Simulation summary

| Formula | Symmetry | System | Functional | Remark | Result |
|---|---|---|---|---|---|
| reactant complex of the gas-phase abstraction Sc(Me-amd)Cp2 + H → Sc(CH3NC(CH3)NCH2)Cp2 + H2 | - | doublet; Me-amd: N,N'-dimethylacetamidinate | PW6B95-D3(BJ)//ωB97X-D3(BJ) | not checked against measurements | enthalpy at 298 K relative to the separated reactants 0.2 kJ/mol |
| rock-salt MgO | - | (Li_Mg–B_Mg) defect complex, charge -1, spin 1/2, about Cs symmetry, nucleus: B with 3 O at 1.51 to 1.58 Å, 1 Li at 2.50 Å and 2 Mg at 2.51 Å, part of the defect and with the most spin | DD-PBE0 on HSE06 geometries | - | isotropic ¹¹B hyperfine coupling a 641 MHz; axial ¹¹B hyperfine coupling b (A∥ = a + 2b) 39.0 MHz; quadrupole coupling eQVzz/h of ¹¹B -1.57 MHz; net spin on the atom (in its Voronoi cell) 0.669 electrons |
| hexagonal La2O3 | P-3m1 | Sc migration by the vacancy mechanism, path: the lowest for long-range travel within one plane, on La's site, paired with a vacancy of La, charge -3 | DFT-r2SCAN | not checked against measurements | migration barrier 1.77 eV |
| sphalerite (ZnS) | - | Al_i | DD-RSH-CAM | this charge state isn't settled | distance from the Al atom to its nearest neighbour, S (charge -1) 2.24 Å |
| coherent, periodic (001) multilayer of perovskite-phase BaTiO3 and BaSnO3 | - | 1 and 1 cation planes in turn, stress-free, space group Amm2, pseudocubic axes a ≤ b, single domain at 0 K and fixed strain | r2SCAN+rVV10 with PBEsol's Born charges and ε∞ | this method missed its lab check | permittivity between fields of ±1 MV/cm (normal to the layers) 25.9; polarization induced by 1 MV/cm (normal to the layers) 2.20 μC/cm²; energy density stored at 1 MV/cm (normal to the layers) 1.10 J/cm³ |
| diamond-cubic Ge | Fd-3m | Al on Ge's site next to Al on Ge's site, net spin 0 μB at charge 0 and 1 μB at charge -1 | HISS | the pair isn't bound at some charges | mass-weighted displacement ΔQ between the charge states (0/-1) 1.82 amu^½ Å; largest displacement of an atom between the charge states (0/-1) 0.17 Å |
| Al at the coincidence interface of Cu(111) with two sheets of 2H-MoS2 | - | one solute atom per 1.04 nm², matched at 19:12 surface cells, rotated by 6.6°, MoS2 strained by -0.2% and -0.2% | RPBE+D4 | the same calculation in r2SCAN missed its lab check; an idealized interface, with no sites tried inside the MoS2; includes a transfer of charge that parted faces wouldn't have | Rice-Wang change in the work of separation per solute atom (negative if embrittling) (solute on the MoS2 fracture surface) 2.63 eV |
| indium zinc oxide (amorphous, 1 In per 3 Zn) | - | Zn atom (bonded to 4 O at 1.93 to 2.01 Å), defect-free, quenched sample 7 | DFT-r2SCAN | such values missed their lab check; a learned potential made the glass; the sign means little, as η is near 1 | quadrupole coupling C_Q of ⁶⁷Zn -15.5 MHz; field-gradient asymmetry η 0.92 |
| ZrSiO4 | I4_1/amd, No. 141 | F_i | DD-RSH-CAM | a lower state may be missing; a further charge may be stable; this method missed its lab check | highest stable charge 1 e; lowest stable charge -1 e |
| a parallel bilayer of MgBr2 on HfSe2 sliding from AbC AbC to AbC BcA stacking | - | sites lettered from the bottom, anions in capitals, strained to a common lattice | DFT (LDA) | not checked against measurements | lattice constant 3.703 Å; change in the electrostatic potential step (vacuum above minus below) -76.8 mV; switchable 2D polarization (half the magnitude of the change in the vertical dipole per area) 0.340 pC/m; sliding barrier (out of AbC AbC stacking) 18.96 meV per unit cell; sliding barrier per area (out of AbC AbC stacking) 1.596 meV/Å²; sliding barrier (out of AbC BcA stacking) 5.46 meV per unit cell |
| H interstitial near the interfaces of HfO2 on SiO2 on Si(001) | - | 2.8 Å into the amorphous SiO2 from interface 3, the second interface of SiO2 with HfO2, bonded to 1 O at charge +1, bonded to 1 Si at charge -1, Fermi level at the VBM of Si, against H2 molecules | DFT-r2SCAN | one site in one model; not checked against measurements | formation energy (charge +1) 0.24 eV |
| h-BN | - | (V_N–Si_B) defect complex, at the measured lattice, charge +1, spin 1/2, about C2 symmetry, nucleus: B with 3 N at 1.44 to 1.47 Å, 2.45 Å from the atom with the most spin, mean of 2 alike | DFT-HSE06 | in a test radical the isotropic part was over 25% off the all-electron value | principal ¹¹B hyperfine value (smallest in size) 4.96 MHz; principal ¹¹B hyperfine value (middle in size) 5.31 MHz; principal ¹¹B hyperfine value (largest in size) 8.02 MHz; core-polarization part of the isotropic ¹¹B hyperfine coupling -0.69 MHz |
| HfZrO4 (hafnium zirconium oxide) | Pc, No. 7 | (W_Hf–F_O) defect complex, polar orthorhombic phase, Hf and Zr in alternate (001) planes, charge -1, spin 1, on the O site with 2 Hf and 1 Zr at a mean 2.11 Å, about C1 symmetry, nucleus: Zr with 7 O at 2.04 to 2.28 Å, 3.39 Å from the atom with the most spin | DFT-HSE06 | hardly checked against measurements for such a metal; the isotropic part is numerically unsure by about 3 MHz; the isotropic part lacks core polarization | principal ⁹¹Zr hyperfine value (smallest in size) -8.58 MHz; principal ⁹¹Zr hyperfine value (middle in size) -9.65 MHz; principal ⁹¹Zr hyperfine value (largest in size) -10.5 MHz |
| indium gallium oxide (amorphous, 3 In per 1 Ga) | - | In atom (with a share of the trapped electrons; neighbours O at 2.12, 2.15, 2.18, 2.22 and 2.61 Å; nearest metal Ga at 2.61 Å; 3.73 Å from the defect) at interstitial H (charge -1; as a hydroxyl; nearest metals Ga at 2.3 Å, In at 2.4 Å, Ga at 2.6 Å, In at 2.6 Å and In at 3.4 Å) | HSE06 ΔSCF on r2SCAN geometries | not checked against measurements; a learned potential made the glass; it may ionize in a larger cell; metals trap two of the electrons, and in HSE06 such forms are almost never as stable as charge +1; without the cell's charged background, about 0.2 eV higher per unit of positive charge | core-level In 3d binding-energy shift (relative to its element's mean in the defect-free film) -0.71 eV |
| rhombohedral YOF | R-3m, No. 166 | Re_Y, with the pure elements as reservoirs | DFT-HSE06 | a hybrid suits this metal reservoir poorly; not checked against measurements | formation energy with Fermi level in mid gap 8.66 eV; most stable charge with Fermi level in mid gap 2 e; formation energy with Fermi level at valence band top (charge +4) -0.90 eV; formation energy with Fermi level at valence band top (charge +3) 0.13 eV; formation energy with Fermi level at valence band top (charge +2) 2.02 eV; formation energy with Fermi level at valence band top (charge +1) 5.81 eV |
| gas-phase ligand exchange between WBr5 and TiCl4 to form WBr4Cl and TiBrCl3 | - | - | PW6B95-D3(BJ)//ωB97X-D3(BJ) | not checked against measurements; strong spin-orbit coupling is left out | transition-state enthalpy at 298 K (relative to the separated reactants, doublet path, step 1 of 2) -19.1 kJ/mol |